- C16H14IN3Te2 [P1]: r2SCAN+D3(BJ) effective mass of electrons 3.42 m_0